First-principles data

At the r²SCAN level, Cu5Au2Zn5 intermetallic in No. 12 shows a formation energy per atom of -0.1 eV atom⁻¹.
At the r2SCAN+rVV10 level, thallium cadmium neptunium chloride (TlCdNpCl6) in No. 163 shows a volume of 31 A^3/atom.
According to r²SCAN, silver bismuth iridium oxide (AgBi2IrO6) in No. 146 has an electron occupation of the 4d subshell per silver atom of 9.8, an Ag 4d-band center vs. EF (occupied states) of -2.81 eV, an electron occupation of the 6s subshell per bismuth atom of 1.7, a Bi 6s-band center vs. EF (occupied states) of -9.57 eV, an electron occupation of the 6p subshell per bismuth atom of 1.3 and a Bi 6p-band center vs. EF (occupied states) of -5.16 eV.
According to r²SCAN, Sc2MgPd4Ga intermetallic in No. 123 has a position of the reflectivity dip of 460 nm and a minimum reflectance of the dip of 34 %.
At the r²SCAN level, samarium ytterbium sulfide (SmYbS3) in No. 63 shows a volume of 23 A^3/atom.
At the r²SCAN level, gallium fluoride (GaF3) in No. 62 shows an electron effective mass of 0.51 mₑ.
According to r2SCAN+rVV10, CrSbS4 in No. 12 has a calculated derivative of the smallest direct gap with respect to ln V of 2.10 eV, a d ln μ/d ln V of the magnetic moment μ of 0.14 and a bulk modulus of elasticity of 27.9 GPa.
According to r2SCAN+U, Li6CoBr8 in Fm-3m has a paramagnetic Curie–Weiss temperature of -12 K.
According to r²SCAN, Sc2PdAg intermetallic in No. 123 has a formation energy per atom of -0.6 eV atom⁻¹.
According to r²SCAN, Y3Ni2Ga2 intermetallic in No. 57 has a mean Y Bader volume of 17.0 Å^3, a mean Ni Bader volume of 19.7 Å^3 and a mean Ga Bader volume of 24.3 Å^3.
According to r²SCAN, YPt2In intermetallic in No. 194 (remark: metallic, and in good metals electrons carry most of the heat) has an electronic thermal conductivity LσT at 300 K (Wiedemann–Franz) of 32 W m-1 K-1, a bulk modulus divided by modulus of rigidity of 3.37, a longitudinal speed of sound of 3.93 km/s, a shear sound velocity of 1.81 km/s, a mean sound velocity vm of 2.04 km/s, a characteristic Debye temperature Θ of 223 K and a minimum lattice thermal conductivity of 0.57 W m-1 K-1.
According to r2SCAN+rVV10, Cs3TlSb2 in Ibam has an occupied Sb 5s band center relative to the valence band maximum of -7.92 eV, an electron occupation of the 5p subshell per antimony atom of 4.1 and an occupied Sb 5p band center relative to the valence band maximum of -0.88 eV.